Simulation summary

TiMo₂ (space group #139)
functional: GGA-PBE
bulk modulus: 195 GPa